Calculated properties

G-phase Mg6Ni16Si7 was studied in r2SCAN, where its shear modulus of elasticity equals 85 GPa and its Young's modulus equals 218 GPa.
LiEu4B3N6 (Im-3m) was studied in r2SCAN, where its shear modulus of elasticity equals 42 GPa and its Young's modulus equals 108 GPa.
Within r2SCAN, ZrTa2Pd9 (I4/mmm, no. 139) is found to have a shear modulus of elasticity of 86 GPa and a Young's modulus of 228 GPa.
TiFe15P64 (C2, no. 5) was studied in r2SCAN, where its shear modulus of elasticity equals 122 GPa and its Young's modulus equals 284 GPa.
Within r2SCAN+rVV10, RbNa8Hg4 (I4/mmm, no. 139) is found to have a shear modulus of elasticity of 7 GPa and a Young's modulus of 18 GPa.
Within r2SCAN, Co2Pd (I4/mmm, no. 139) is found to have a shear modulus of elasticity of 89 GPa and a Young's modulus of 230 GPa.
Nd5AlTe4 (I4/m) was studied in r2SCAN+rVV10, where its shear modulus of elasticity equals 33 GPa and its Young's modulus equals 83 GPa.
SrAu2Ge2 (I4/mmm, no. 139) was studied in r2SCAN+rVV10, where its shear modulus of elasticity equals 32 GPa and its Young's modulus equals 85 GPa.
Within r2SCAN+U, ZnMnF6 (R-3) is found to have a shear modulus of elasticity of 34 GPa and a Young's modulus of 78 GPa.
Within PBEsol, Nb2Co3Ge (P63/mmc, no. 194) is found to have a shear modulus of elasticity of 113 GPa and a Young's modulus of 292 GPa.
Lu12Ta3TcO28 (C2, no. 5) was studied in r2SCAN, where its shear modulus of elasticity equals 89 GPa and its Young's modulus equals 226 GPa.
Within r2SCAN, W3Al2GeSi3 (C2, no. 5) is found to have a shear modulus of elasticity of 149 GPa and a Young's modulus of 361 GPa.
Tl2Ba2CaCu2O8 (I4/mmm, no. 139) was studied in r2SCAN, where its shear modulus of elasticity equals 38 GPa and its Young's modulus equals 100 GPa.
Within r2SCAN, Ni5Ge (Cmme) is found to have a shear modulus of elasticity of 81 GPa and a Young's modulus of 216 GPa.
Li2Ga7 (Cm, no. 8) was studied in r2SCAN, where its shear modulus of elasticity equals 45 GPa and its Young's modulus equals 106 GPa.
Within r2SCAN, TaO2 (I41/a, no. 88) is found to have a shear modulus of elasticity of 97 GPa and a Young's modulus of 258 GPa.
ScFePd6 (P4/mmm) was studied in r2SCAN, where its shear modulus of elasticity equals 65 GPa and its Young's modulus equals 173 GPa.
GeSiON2 (Cm, no. 8) was studied in r2SCAN, where its shear modulus of elasticity equals 83 GPa and its Young's modulus equals 202 GPa.
Within r2SCAN, Ba4Nb14O23 (Cmmm, no. 65) is found to have a shear modulus of elasticity of 98 GPa and a Young's modulus of 250 GPa.
TaMo2O6 (P42/mnm, no. 136) was studied in r2SCAN, where its shear modulus of elasticity equals 96 GPa and its Young's modulus equals 253 GPa.
V12Ni (R-3m, no. 166) was studied in r2SCAN, where its shear modulus of elasticity equals 64 GPa and its Young's modulus equals 171 GPa.
Na2SiO3 (Cmc21, no. 36) was studied in r2SCAN+rVV10, where its shear modulus of elasticity equals 37 GPa and its Young's modulus equals 95 GPa.
Ca4Bi3 (I-43d, no. 220) was studied in r2SCAN+rVV10, where its shear modulus of elasticity equals 19 GPa and its Young's modulus equals 48 GPa.
Within r2SCAN, Sr8Ca18MgO27 (R-3m) is found to have a shear modulus of elasticity of 72 GPa and a Young's modulus of 178 GPa.